{"formula": "monoclinic ZnGeAsP", "sg": "#9", "case": "Eu-for-Zn substitution", "xc": "r2SCAN with HSE06 band edges", "remark": "further charges may be stable", "0–0 transition energy for electron capture starting from charge state +1 [eV]": 1.26, "d_FC (electron capture, initial charge state +1) [eV]": 0.12, "mean phonon energy E_ph for capture of an electron by the +1 charge state [meV]": 18, "HR factor S, lower limit (e⁻ capture, charge state +1)": 6.5, "classical NMP barrier (e⁻ capture, initial charge state +1) [eV]": 2.77, "E_em (radiative e⁻ capture, initial charge +1) [eV]": 1.14}
{"formula": "monoclinic silver indium diphosphate", "sg": "#14", "case": "(111̄) slab, terminated by 2 O (out of 5 O), with O (out of PO₂), P, Ag, Ag, O, PO (out of PO₂), 3 O (out of 5 O) and O beneath", "xc": "r²SCAN", "surface relaxation Δz of the outer O atoms (relative to the slab center, outward positive) [angstrom]": 0.07}
{"formula": "thortveitite-type zinc pyrophosphate", "case": "C-for-O substitution, Wyck. 2c, x/a = 0, y/b = 0, z/c = 0.5", "xc": "DD-RSH-CAM", "(2+/+) double donor level above the valence band [eV]": 2.43, "(2+/+) double donor level below the conduction band [eV]": 5.82, "(-/2-) double acceptor level above the valence band [eV]": 4.94, "(-/2-) double acceptor level below the conduction band [eV]": 3.31}
{"formula": "orthorhombic Ni₂BaSi", "sg": "#59", "case": "(010) slab, Ni-terminated, with BaSi beneath", "xc": "r²SCAN", "surface relaxation Δz of the outer Ni atoms (relative to the slab center, outward positive) [angstrom]": -0.24}